At the PBEsol against the same mixture relaxed again level, Zr₄SiC₃ (space group P6₃/mmc) (compare: mixture) shows a PBEsol energy relative to the mixture of competing phases of 44 meV per atom.